Computed values

Mg2OsH6 (Fm-3m), Sc substituting for Mg, 1 in 16 by r2SCAN meta-GGA (remark: doubtful: the moment doesn't fit the electron count, so bands are partly filled on this k-mesh) → net spin moment of the cell 0.777 μB, largest spin moment on one atom 0.219 μB
(001) C54 TiSi2 surface, film 6.4 angstroms in thickness by DFT (PBE) → mean distance to the nearest neighbour 2.540 Å, distance between the film's outermost nuclei 4.315 Å, shortest distance between two atoms 2.517 Å
(110) Ni3Zn2Ga surface (P4/mmm, no. 123), film 7.9 angstroms in thickness by DFT (PBE) → mean distance to the nearest neighbour 2.453 Å, distance between the film's outermost nuclei 6.559 Å, shortest distance between two atoms 2.370 Å
(010) HfTiS4 surface (Cmmm, no. 65), film 16.8 angstroms in thickness by HSE06 hybrid DFT → calculated smallest direct gap 0.958 eV
GaP (P3m1, no. 156), tin on the gallium site, +0.75% biaxial strain in the (0001) plane, 1/18 doping by PET-OMat-S (machine-learned potential) → substitution energy 1.1 eV
AgAl3 (P4/mmm, no. 123), cadmium on the aluminum site (next to 4 Ag and 8 Al), -1% biaxial strain in the (001) plane, 1/24 doping by MS2 (remark: doubtful) → density of states within about 0.4 eV of the Fermi level 0.332 states/eV per atom
Sn5S7Se3 (Cm, no. 8) by PET-OMAD-S+D3(BJ) (machine-learned potential) → lowest optical phonon at the zone centre (negative if imaginary) 37.29 cm⁻¹
HfTiC2 (R-3m, no. 166), niobium on the hafnium site, dopant: Nb, 14.3% by r2SCAN meta-GGA → lattice constant a 3.173 Å, lattice constant c 15.47 Å, mean distance from the doped site to its 6 nearest neighbours 2.242 Å, change in volume per atom -0.834 %
BaZrO3 (I4/mcm) by optB88-vdW → calculated widest gap near the Fermi level 3.222 eV, calculated gap between filled and empty levels 3.222 eV [lab value: BaZrO3 (cubic perovskite, Pm-3m): band gap 5.3 eV]
Sc4InN5 (R-3m) by DFT (PBEsol) → elastic constant C13 101.4 GPa, elastic constant C33 406.3 GPa, elastic constant C44 120.9 GPa, Poisson's ratio (Hill average) 0.225
RbKAs2F12 (P-1, no. 2), germanium on the arsenic site, site fraction 1/4 by PBE0@PBE → calculated widest gap near the Fermi level 6.848 eV, calculated gap between filled and empty levels 1.560 eV, net spin moment of the cell 0.988 μB, largest spin moment on one atom 0.116 μB
Ge (P63/mmc), (0001) surface, 12.4 Å film by WC → work function 4.0 eV [lab value: Ge (Fd-3m): work function 4.85 eV]
Fe3CoNi3 (Imm2), (100) surface, 4.9 Å film by DFT (PBEsol) → mean distance to the nearest neighbour 2.381 Å, distance between the film's outermost nuclei 3.660 Å, shortest distance between two atoms 2.331 Å
InGa4P5 (Cm, no. 8), neutral gallium monovacancy (site 3 of 4), supercell of 30 atoms by vdW-DF-C09 (remark: doubtful) → net spin moment of the cell 0.999 μB
FePdNi2 (I4/mmm, no. 139) by EAM (force field) → volume 12 Å³/atom
(110) PtPdAuIn surface (Pmm2, no. 25), film 4.8 angstroms in thickness by DFT (PBEsol) (remark: doubtful: it includes the strain energy of another functional's geometry) → surface energy 1.2 J/m2
H4MgCdO4 (C2/m, no. 12) by PBE+D3(BJ) → shear modulus (Hill average) 30.54 GPa, Young's modulus (Hill average) 76.98 GPa, highest zone-centre vibration of the computed cell 3728 cm⁻¹, energy of mixing from H2CdO2 and H2MgO2 in the P-3m1 structure 13.38 meV/atom, Poisson's ratio (Hill average) 0.260
SnPtS2Se2 (Pm, no. 6), two-dimensional crystal, 2L by PBE+D3(BJ) → cleavage energy 0.5 J/m2
Sb2STe2 (R3m, no. 160), two-dimensional crystal, 2L by DFT (PBE) → calculated band gap 0.3 eV
AlIn2Ga5As8 (Cm, no. 8) by DFT (PBEsol) → calculated band gap 0.2 eV
Au4AsP5 (Cm, no. 8) by r2SCAN meta-GGA → volume 20 Å³/atom
HfGe2Si3N8 (C2, no. 5), neutral silicon monovacancy (site 1 of 2), 28-atom supercell, referenced to the pure elements by DFT (PBEsol) → formation energy 6.1 eV
NaLiTaNbO6 (R3, no. 146) by DFT (PBEsol) → electron effective mass 1.15 m_e
Nb4As3P (C2, no. 5) by SevenNet-l3i5 (machine-learned potential) → shear modulus (Hill average) 80.14 GPa, Young's modulus (Hill average) 208.9 GPa, highest zone-centre vibration of the computed cell 335.6 cm⁻¹, energy of mixing from NbP and NbAs in the I41md structure -4.065 meV/atom
(10-10) CdZnS2 surface (P6_3mc, no. 186), film 3.5 angstroms in thickness by HSE06 hybrid DFT → electron affinity 3.3 eV
HfZrN2 (P4/nmm, no. 129), phosphorus on the nitrogen site (next to 1 Hf and 5 Zr), site fraction 1/16 by DFT (PBE) → density of states within about 0.4 eV of the Fermi level 0.310 states/eV per atom
(100) ferroelectric orthorhombic HfO2 surface, film 7.9 angstroms in thickness by HSE06@PBE → ionization potential 8.3 eV
BaCa (Pm-3m) by PBEsol+D3(BJ) → density of states within about 0.2 eV of the Fermi level 1.663 states/eV per atom, mean Fermi velocity 2.527 10⁵ m/s
(10-10) Sc2VN3 surface (P-3m1, no. 164), film 10.5 angstroms in thickness by PET-OMat-S (machine-learned potential) → surface energy 2.1 J/m2
AgCuO2 (C2/m), (010) surface, 4.2 Å film by DFT-LDA → work function 5.6 eV
beta-quartz GeO2 by SevenNet-l3i5+D3(BJ) (machine-learned potential) → formation energy -1.6 eV/atom [lab value: GeO2 (phase not stated): formation enthalpy -138.7 kcal/mol (crystalline)]
OsS2 (Pnnm, no. 58) by DFT (PBE) (remark: doubtful: the gap is so narrow that the bands may be crossed or inverted) → calculated band gap 0.1 eV [lab value: OsS2 (Pa-3): optical gap 2.0 eV (300 K, direct)]